orthorhombic CuNiAsS₂ (Cmc2₁, orthorhombic)
functional: r2SCAN
average volume per atom: 16.0 Å3/atom

tetragonal Zn₂TeSe (I-42d, tetragonal)
functional: GW (G0W0@r2SCAN)
calculated lowest direct bandgap: 2.57 eV
quasi-particle pole strength at the valence band top: 0.78
quasiparticle weight at the conduction band minimum: 0.80
bandgap calculated with spin–orbit coupling (SOC): 2.39 eV
calculated spin-orbit-corrected direct band-gap energy: 2.39 eV
observed: ZnSe0.5Te0.5 (alloy, F-43m): band gap = 2.3 eV, band gap = 2.12 eV

orthorhombic Na₂LiVO₄ (Pmn2₁, orthorhombic)
functional: HSE06
calculated VBM–CBM gap: 5.66 eV

monoclinic Cs₂Rb₂P₂O₇ (C2/m, monoclinic)
functional: r2SCAN
energy separation between the two highest valence bands: 0.02 eV

orthorhombic ZrNi₂Ir (Pmmn, orthorhombic)
functional: r2SCAN
magnitude of the spin contribution to the nickel magnetic moment in the presence of SOC: 0.31 Bohr magnetons
magnitude of the spin contribution to the iridium magnetic moment in the presence of SOC: 0.16 Bohr magnetons
net spin magnetisation including spin-orbit coupling: 0.59 μB per formula unit

Sr2Pd2Ge (C2/c)
functional: r2SCAN
worst-axis resistivity scaling figure of merit ρ0 × λ: 34.9 ×10⁻¹⁶ Ω m²

La3Pt4Ga2 (C2/m)
functional: r2SCAN
plasma frequency ωp: 3.42 eV
vF,rms: 4.15 ×10⁵ m/s
ρλ: 18.9 ×10⁻¹⁶ Ω m²
smallest intraband plasma frequency: 2.57 eV
largest principal value of ωp: 4.23 eV
resistivity–mean free path product along the best axis: 13.6 ×10⁻¹⁶ Ω m²

orthorhombic MgFe₂O₅ (Cmcm, orthorhombic)
functional: r2SCAN+U
electron density-of-states effective mass: 3.1 m_0
effective density of states at the conduction band edge at 300 K: 1.3e+20 per cm³
CB1–CB2 separation within the CBM spin channel: 0.00 eV
effective hole mass: 1.6 m_0
density of states effective mass of holes: 4.2 m_0
effective density of states for holes at T = 300 K: 2.2e+20 per cm³

Ba8Cr3N8 (C2/m)
functional: r2SCAN
TMF: 70 K
Weiss constant θ: -60 K

orthorhombic K₂SrCdP₂ (Pmc2₁, orthorhombic)
functional: r2SCAN+rVV10
average volume per atom: 26.5 Å3/atom

trigonal CsKB₂Br₈ (P-3, trigonal)
functional: r2SCAN+rVV10
in-plane (ab) hole effective mass: 6.1 m_0
hole effective mass along c: 14 m_0

monoclinic C₇H₉N (C2/c, monoclinic)
functional: r2SCAN+rVV10
mean Bader basin volume V_Bader of C: 9.9 Å3
mean Bader basin volume V_Bader of H: 6.4 Å3
mean Bader basin volume V_Bader of N: 16.4 Å3

ScZrZnAl (P4mm)
functional: r2SCAN
unscreened intraband plasma energy: 2.25 eV
lowest unscreened intraband plasma energy over electric-field directions: 1.83 eV
lowest volume plasmon energy Ep: 14.92 eV
solar absorptance of an opaque sample: 44 %
visible light transmittance of a 10 nm film: 18 %
hyperbolic spectral bandwidth Δ(ħω): 0.00 eV

tetragonal Ca₂CoPtN (P4/mmm, tetragonal)
functional: r2SCAN
shear modulus of elasticity: 49.0 GPa
Young's modulus: 125 GPa
Poisson ratio (ν): 0.27
ρ_calc: 6.63 g/cm³
inverse volume compressibility: 87.1 GPa
universal anisotropy index A^U: 1.1

Ba6Sb2PSe (P21/c)
functional: r2SCAN+rVV10
Bader partial charge averaged over Ba sites: 1.23 e
Bader partial charge averaged over Sb sites: -1.98 e
Bader partial charge averaged over P sites: -1.94 e
Bader partial charge averaged over Se sites: -1.51 e

orthorhombic BaMg₄Ag (Pmma, orthorhombic)
functional: r2SCAN
mean Bader basin volume V_Bader of Ba: 33.3 Å3
mean Bader basin volume V_Bader of Mg: 19.5 Å3
mean Bader basin volume V_Bader of Ag: 55.5 Å3